reaction Ir(hfac)(CO)2* + H* → Ir(CO)2* + Hhfac* on Ir(100), Hhfac: hexafluoroacetylacetone (enol), hfac: hexafluoroacetylacetonate; RPBE//rev-vdW-DF2 (remark: the saddle is only one stage's, and another may be higher; the barrier may be too low, as DFT didn't follow the whole path; DFT didn't follow the whole path); transition-state energy relative to the separately adsorbed reactants: 0.87 eV
reaction MoO2(acac)2* + O* → MoO2(acac)* + CH3C(O)2CHC(CH3)O* on Mo(110) precovered with 4.6 O per nm², 1.75 nm² cell, acac: acetylacetonate; rev-vdW-DF2 (remark: this method missed its lab check on clean surfaces' barriers; the barrier may be too high, as the path starts above the reactants' lowest state; the path may rise further; only an estimate, as no saddle converged); transition-state energy relative to the separately adsorbed reactants: 2.93 eV
reaction Rh(CH2CHCHCH2)(Cp)* + O* → Rh(CH2CHCHCH)(Cp)* + OH* on Rh(100); rev-vdW-DF2 (remark: this method missed its lab check; an adsorbate's ring lies on the surface, and has nearly left its metal); transition-state energy relative to the separately adsorbed reactants: 1.16 eV